a test of r²SCAN's magnetic order (no splitting calculated) predicts that CaNb3O6 [Immm] (remark: not an altermagnet) has an average altermagnetic spin splitting (HSE06) of 0.000 eV.
HSE06 gives F2FeInO2 [I41md, #109] an average altermagnetic spin splitting (HSE06) of 0.069 eV.
HSE06 predicts that Fe2O(PO4) [C2/c] has an average altermagnetic spin splitting (HSE06) of 0.316 eV.
a test of r²SCAN's magnetic order (no splitting calculated) predicts that the bismuth ruthenium oxide BiRuO4 [P2/c, #13] (remark: not an altermagnet) has an average altermagnetic spin splitting (HSE06) of 0.000 eV.
HSE06 gives NaFeMoO5 [C2/c] an average altermagnetic spin splitting (HSE06) of 0.049 eV.
HSE06 gives Co2Fe2O10PV [C2, #5] an average altermagnetic spin splitting (HSE06) of 0.089 eV.
HSE06 predicts that the copper beryllium oxide Cu3Be2O5 [P-4m2, #115] has an average altermagnetic spin splitting (HSE06) of 0.137 eV.
HSE06 predicts that the zirconium vanadium oxide ZrVO3 [R3c, #161] has an average altermagnetic spin splitting (HSE06) of 0.021 eV.
a study of an altermagnet's splitting in HSE06 (with r²SCAN's k-mesh correction) predicts that CaCuP4O12 [C2/c] (remark: from a coarse k-mesh) has an average altermagnetic spin splitting (HSE06) of 0.014 eV.
HSE06 predicts that CrO4Sb [I41md, #109] has an average altermagnetic spin splitting (HSE06) of 0.082 eV.
a test of r²SCAN+U's magnetic order (no splitting calculated) gives DyV8O12 [Imm2] an average altermagnetic spin splitting (HSE06) of 0.000 eV.
a test of r²SCAN's magnetic order (no splitting calculated) gives the gadolinium ruthenium oxide Gd3RuO7 [Cmc21, #36] (remark: not an altermagnet) an average altermagnetic spin splitting (HSE06) of 0.000 eV.
a study of an altermagnet's splitting in HSE06 (with r²SCAN's k-mesh correction) predicts that the manganese rhodium oxide MnRhO4 [I41md, #109] (remark: from a coarse k-mesh) has an average altermagnetic spin splitting (HSE06) of 0.053 eV.
a test of r²SCAN+U's magnetic order (no splitting calculated) gives the titanium technetium oxide Ti2TcO6 [P-421m, #113] (remark: not an altermagnet, but too close in energy to one to be ranked) an average altermagnetic spin splitting (HSE06) of 0.000 eV.
a test of r²SCAN's magnetic order (no splitting calculated) predicts that LiMnMoO4F [P-1] (remark: not an altermagnet) has an average altermagnetic spin splitting (HSE06) of 0.000 eV.
HSE06 gives the vanadium oxide V3O4 [I41/amd, #141] an average altermagnetic spin splitting (HSE06) of 0.083 eV.